Compound & Symmetry & System & Method & Remark & Result \\
\hline
N2 Na1 Ta1 & I-42d & neutral Na vacancy (VNa), 32-atom cell, from the pure elements & MACE-MPA-0 (machine-learned potential) & - & E_form 2.46 eV \\
β-CaB2H8 & P42/m & neutral Li interstitial defect (Li(i)), 44-atom cell, from the pure elements & PET-OMat-S (machine-learned potential) & - & E_form -0.49 eV \\
Co3 Cu5 & R-3m & - & v2-sregTM & - & density of states within about 0.4 eV of the Fermi energy 0.583 states/eV per atom; spin polarization P close to the Fermi level -46.92 %; maximum local spin moment 1.716 μ_B \\
Ca2PdIn8 & P4/mmm & Ti substituting for Ca, 25% Ti & HSE03 & - & density of states within about 0.4 eV of the Fermi energy 0.375 states/eV per atom \\
In7AlP2Sb6 & Pm & - & PBEsol & - & calculated gap between the highest occupied and lowest unoccupied levels 0.000 eV \\
Hg1 S3 Sn2 & I4/mmm & - & PBEsol & without LO-TO splitting & highest Γ-point phonon frequency 187 cm-1 \\
Ca1 Ga2 O6 Sn1 & R-3 & - & PBEsol & - & bulk modulus K 114 GPa \\
stannite-type Cu2ZnGeSe4 & - & Nb-for-Cu substitution (NbCu), 1 in 8 & r2SCAN & - & energy of substitution 1.39 eV \\
N6 Nb1 Ti3 Zr2 & P3m1 & Sn-for-Zr substitution (SnZr) (site 1 of 2), 1 in 8 & r2SCAN & - & cell parameter a 3.096 Å; lattice constant c 15.30 Å; average nearest-neighbor distance at the 6-coordinate dopant site 2.223 Å; volume change per atom 0.419 % \\
Pd8 Pt1 & I4/mmm & neutral B interstitial defect (B(i)), 27-atom cell & PBEsol & - & density of states within about 0.4 eV of the Fermi energy 1.520 states/eV per atom \\
Au1 B24 Si7 & Cm & close pair & HSE06 & doubtful: the moment doesn't fit the electron count, so bands are partly filled on this k-mesh & calculated maximum bandgap in the neighbourhood of the Fermi energy 0.724 eV; calculated gap between the highest occupied and lowest unoccupied levels 0.000 eV; net spin magnetic moment per cell 1 μ_B; maximum local spin moment 0.093 μ_B \\
Al3 N5 Sc2 & Imm2 & neutral Al vacancy (VAl) (site 1 of 2), 50-atom cell, from the pure elements & HSE06 & doubtful: it includes the strain energy of another functional's geometry & E_form 9.37 eV \\
PtGe2 & Pnnm & (110) surface, 8.5 Å film & HSE06 & - & work function Φ 4.30 eV \\
MoSTe & - & W substituting for Mo (8-fold site) in a sheet, 1 in 12 & HISS & - & valence band maximum below the vacuum level 5.67 eV \\
Hf3 N6 Nb1 Sc2 & C2/m & P-for-N substitution (PN) (site 1 of 2), 1 in 18 & HSE12s & - & density of states within about 0.4 eV of the Fermi energy 0.222 states/eV per atom \\
Hf1 S3 & P21/m & - & HSE06+D3(BJ) & - & hole effective mass m_h* harmonically averaged over directions 0.629 m_e \\